Computed values

## Nb8CN3 [P-3m1], neutral C vacancy, 48-atom cell, from the pure elements
HSE06 results
remark: doubtful: it includes the strain energy of another functional's geometry
defect formation energy: 3.37 eV